Calculated properties

crystal  symmetry  case  theory  remark  formation energy [eV/atom]
Cd₂Cu₂Ba₂S₅  C2/m, no. 12  -  SevenNet-0 (machine-learned potential)  -  -1.0
AlTi₂  Cmcm, no. 63  -  MACE-MPA-0 (machine-learned potential)  -  -0.3
Pb₂STe  P4/mmm, no. 123  -  GGA-PBEsol  -  -0.4
TiHf₂Te₆  C2/m, no. 12  -  SevenNet-0 (machine-learned potential)  doubtful: it includes the strain energy of another functional's geometry  -0.8
AgCu₂Au  P4/mmm, no. 123  -  RPA@r2SCAN  doubtful: it includes the strain energy of another functional's geometry  0.0
Mg₂Cd₅Se₂Te₅  R3m, no. 160  -  SevenNet-l3i5+D3(BJ) (machine-learned potential)  -  -0.6
OsLiCsO₄  I-4, no. 82  -  MACE-MPA-0 (machine-learned potential)  -  -1.5
W3Co2Cu3  P-62m  -  MS1  doubtful: it includes the strain energy of another functional's geometry  0.3
RhMo  Amm2, no. 38  -  MACE-MPA-0 (machine-learned potential)  -  -0.1
BaOsGeO6  P-31m  -  r²SCAN  -  -1.7
Ir₂As₅O₁₂  C2/m, no. 12  -  GGA-PBEsol  -  -0.9
Al₃In₄N₆Sb  R3m, no. 160  -  PET-OMAD-S (machine-learned potential)  -  -0.3
Mn2GeBr6  P-31m  P-31m order with 33% unlike pairs  MACE-MPA-0 (machine-learned potential)  doubtful: it includes the strain energy of another functional's geometry  -0.9
GaCo₃Ti₂  R-3m, no. 166  -  SevenNet-l3i5 (machine-learned potential)  -  -0.4
SnSTe  I2₁2₁2₁, no. 24  -  AM05  doubtful: it includes the strain energy of another functional's geometry  -0.2
BaCF  C2/m  -  BLYP+D3  doubtful: it includes the strain energy of another functional's geometry  -2.3
Cu₃ClI₂  Imm2, no. 44  -  GGA-PBEsol  -  -0.3
Y4ZrN5  I4/m  -  GGA-PBEsol  -  -1.9
InCuSeS  C2, no. 5  ordered P1 structure with 50% unlike-atom pairs  r2SCAN+SOC  doubtful: it includes the strain energy of another functional's geometry  -0.5
Sn₃SiC₆  R3m, no. 160  -  r2SCAN+rVV10  -  1.3
In₂Ni₁₂VNb  I4/mmm, no. 139  -  r²SCAN  -  -0.2
In₃AlRh₂Cu₂Fe₄Hf₄  Fmm2, no. 42  -  r²SCAN  not the ground state  -0.3
C40 tantalum digermanide  -  -  GGA-PBEsol  -  -0.3
Zn₄Cd₄Se₇Te  P3m1, no. 156  -  GGA-PBEsol  -  -0.5